We ran PET-OMAD-S (machine-learned potential) on Ca5As4P4 (C2/m, No. 12) and found that its volume is 23.1 Å³ per atom.
When GaBAl6N4As4 (P1, No. 1) is calculated with MACE-MPA-0 (machine-learned potential) (remark: doubtful: it relaxed to a cell whose proportions differ from the given one's by over 8%), the volume is 15.2 Å³ per atom.
We ran HISS+SOC on Sn2GeTe4 (C2/m, No. 12) and found that its volume is 30.9 Å³ per atom.
When Ta3TiV6W2 (R3m, No. 160) is calculated with r²SCAN, the volume is 15.4 Å³ per atom.